First-principles data

cubic LuIn3 in Pm-3m, #221
functional: r²SCAN+D3(BJ)
remark: doubtful
density of states N(E) averaged over approximately EF ± 0.2 eV: 0.409 states/eV per atom

hexagonal GaKO2 in P63/mmc, #194
functional: SCAN
electron effective mass: 0.38 m_0

monoclinic Sn3GeO8 in C2/m, #12
functional: MS2
calculated direct band gap: 1.264 eV

trigonal Ga2Al4PAs5 in P3m1, #156, [0001], [1-100] shear strain component = +3.6%
functional: MACE-MPA-0 (machine-learned potential)
strain energy: 2.661 meV atom⁻¹
shearing stress: 1.026 GPa

trigonal SrAl2HfO6 in P-3m1, #164
functional: DFT (PBE)
E_f: -3.0 eV per atom

Li2SbNbO6 in R-3
functional: r²SCAN+rVV10
V/N: 11 Å3/atom

KLaZr2O6 in Pmm2
functional: SevenNet-l3i5 (machine-learned potential)
V/N: 15 Å3/atom

NaScHf2O6 in I-42m, at 4 GPa
functional: DFT (PBE)
directional harmonic mean hole mass ⟨1/mh*⟩⁻¹: 1.232 m_0